DFT results

Crystal	Space group	Case	Method	Remark	γ_surf [J/m^2]
Ga4SiO8	C2/m	(001) surface, 15.1 Å film	TM	doubtful: it includes the strain energy of another functional's geometry	1.66
Y₂Ni₂Ga intermetallic	Immm, orthorhombic	(010) surface plane, 7.9 Å thick film	PET-OMat-S (machine-learned potential)	-	1.29
NaO₃ (sodium oxide)	Imm2, orthorhombic	(010) surface plane, 10.8 Å thick film	r²SCAN	-	0.61
Ag₂InBS₄(100)	I4̄, tetragonal	5.5 Å thick film	r²SCAN	-	0.47
Co₃Zn intermetallic	R3̄m, rhombohedral	(101̄0) surface plane, 6.5 Å thick film	GGA-PBEsol	-	2.33
Ag3ZnAl6	P-3m1	(10-10) surface, 10.2 Å film	HSE03	doubtful: it includes the strain energy of another functional's geometry	0.83
Ga₃Al₂PAs₄(010)	Cm, monoclinic	8.0 Å thick film	HSE	-	0.76
Zr8Si	I4/mmm	(001) surface, 8.4 Å film	r²SCAN	-	1.63